Simulation summary

According to r²SCAN+rVV10, MgCs3I4Br (I4/mcm) has a crystal density of 4.16 g cm⁻³ and a cohesive energy E_c of 2.94 eV/atom.